Computed values

r2SCAN+rVV10 gives the (010) triclinic C5H10N7NaO2 surface (space group P-1) (top layer H (out of CH), then CN, H, a half-occupied layer of N, C, CH, H, N, H, C, C (out of CH) and H, from the bulk band edges) an ionization potential (IP) of 6.68 eV.
r²SCAN predicts that the (01-1) triclinic V3S5 surface (space group P1) (top layer a half-occupied layer of V, then 5 S, from the bulk band edges) has an ionization potential (IP) of 5.02 eV.
HSE06 predicts that the (010) surface of K2Cu3(SeO3)4 (space group P-1) (ending in K over O, from the bulk band edges) has an ionization potential (IP) of 6.39 eV.
HSE06 predicts that the (001) monoclinic HfMo2O8 surface (space group C2/c) (top layer O, then O and O, from the bulk band edges) has an ionization potential (IP) of 9.21 eV.